First-principles data

Calculations on an O atom (neighbours Ga at 1.94 Å (which has 5 O), In at 2.28 Å (6 O), In at 2.33 Å (5 O), Zn at 2.34 Å (5 O), In at 2.43 Å (6 O)) in amorphous InGaZnO4 (defect-free, quenched sample 6, 1 eV broadening, energy scale calibrated to ZnO's measured peak) with r²SCAN with half a core hole (remark: not checked against measurements; a learned potential made the glass) yield an O K-edge absorption cross section at the 1st of 3 peaks of 0.96 Mb, a σ_abs at O K-edge peak 2 of 3 of 1.01 Mb and a σ_peak (O K-edge XAS, peak 3 of 3) of 1.21 Mb.